First-principles data

- Ba3As2O8 (space group R-3m): DFT-PBEsol (remark: doubtful: two programs disagree under PBEsol) m_h* (harmonic average over directions) 2.133 m_e
- C3H5N3O8 (space group Cmc21), biaxially strained by -1% in the (001) plane: r²SCAN+D3(BJ) (remark: doubtful) m_h* (harmonic average over directions) 5.643 m_e
- GeO2 (space group C2/m): DFT-PBEsol (remark: doubtful) m_h* (harmonic average over directions) 3.597 m_e
- PbSb2O6 (space group P-31m), 7.5 GPa: DFT-PBEsol m_h* (harmonic average over directions) 0.691 m_e